With DFT-r2SCAN, we obtain for a (111)-oriented surface of Na3BaMo4O12 [Im-3, No. 204] a surface formation energy of 1.3 J/m^2.
With r2SCAN+rVV10, we obtain for a (021)-oriented surface of NaTaN2 [Pmmn, No. 59] a surface formation energy of 1.1 J/m^2.
Calculations on a (31-1)-oriented surface of Ag6As4O13F [Cm, No. 8] with DFT-r2SCAN yield a surface formation energy of 0.3 J/m^2.
With r2SCAN+rVV10, we obtain for a (100)-oriented surface of CsSn2Br5 [I4/mcm, No. 140] a surface formation energy of 0.2 J/m^2.
Calculations on the (111) surface of ScHf5N3 [C2/m] with DFT-r2SCAN yield a surface formation energy of 2.4 J/m^2.
Calculations on a (11-20)-oriented surface of BaInGe4N7 [P63mc, No. 186] with DFT-r2SCAN yield a surface formation energy of 1.6 J/m^2.
With DFT-r2SCAN, we obtain for a (011)-oriented surface of AgCuZnSiS4 [Pc, No. 7] a surface formation energy of 0.4 J/m^2.
Calculations on a (20-21)-oriented surface of Ba3SnO [P63/mmc, No. 194] with r2SCAN+rVV10 yield a surface formation energy of 0.7 J/m^2.
Calculations on the (10-14) surface of Hf2N [R-3m] with DFT-r2SCAN yield a surface formation energy of 1.7 J/m^2.
Calculations on a (0001)-oriented surface of MgZr7C4Bi2H4 [R-3m, No. 166] with DFT-r2SCAN yield a surface formation energy of 0.1 J/m^2.
Calculations on a (31-1)-oriented surface of Pr3Ta3N8 [P21/c, No. 14] with DFT-r2SCAN (remark: perhaps lowered by a distortion) yield a surface formation energy of 1.4 J/m^2.
Calculations on a (100)-oriented surface of ordered InAs0.25P0.75 [P-43m, No. 215] with r2SCAN+rVV10 yield a surface formation energy of 1.0 J/m^2.